Calculated properties

Crystal, Symmetry, Theory, Formation energy [eV per atom], observed
AgCu2SbSe4, I-42m, r²SCAN, -0.21, -
Ga2VO4, Imma, r2SCAN+U+rVV10, -2.18, -
tetragonal In8AuCa2, P4/mmm, r²SCAN, -0.37, -
ScRhTe, F-43m, r2SCANh, -1.31, -
tetragonal Zn5TeSe4, I-4m2, r2SCAN+rVV10, -0.76, -
hexagonal SnNi4As3, P-6m2, r²SCAN, -0.26, -
weberite calcium pyroantimonate, -, r2SCAN+U, -2.45, -
orthorhombic Nb3Bi5O15, Pnc2, r2SCAN+rVV10, -2.13, -
trigonal Li5H4, P-3m1, r2SCAN+rVV10, -0.40, -
Sr6HfSe8, Fm-3m, r²SCAN, -2.20, -
hexagonal Al3TmC3, P63/mmc, HSE, -0.42, -
indium phosphide (InP), -, r2SCANh, -0.41, formation enthalpy = -88.7 kJ/mol (298 K)
orthorhombic Ga3ZnY4, Imm2, r²SCAN, -0.66, -
tetragonal triiron silicide (Fe3Si), I-42m, r²SCAN, -0.15, Fe3Si (Fm-3m): formation enthalpy = -94.13 kJ/mol
rhombohedral In4C3, R-3m, r²SCAN, 0.89, -
monoclinic HgAg2GeTe3S, Cm, r2SCANh, -0.19, -
monoclinic SnHf3O8, P2, r²SCAN, -3.29, -
cubic In6PtGe2O9, Fm-3m, r2SCAN+rVV10, -1.67, -
rhombohedral FeBi2NaO6, R3, r2SCAN+U, -1.41, -
orthorhombic Al2ZnHf, Cmcm, r²SCAN, -0.29, -
rhombohedral CsTe2O6, R-3m, HSE, -1.13, -
orthorhombic TiZr3N4, Cmmm, r²SCAN, -1.90, -
sulvanite-type Cu3TaSe4, P-43m, HSEsol, -0.65, -
monoclinic Cd2Mg2TeSe3, Cm, r2SCAN+rVV10, -1.01, -